First-principles data

Compound, Functional, Remark, E_segr vs the solute in its ground-state site in bulk Cu (<0 = bound) [eV]
Al diffusion along the Σ9 (221)[11̄0] STGB in fcc Cu, PBEsol, the same calculation in r2SCAN missed its lab check, -0.05